DFT results

formula	symmetry	theory	remark	orientationally averaged electronic relative permittivity εr,∞	n_avg (long-wavelength limit, mean over directions)
K3Na3SbAs2H3	R3	PBEsol	doubtful	5.826	2.414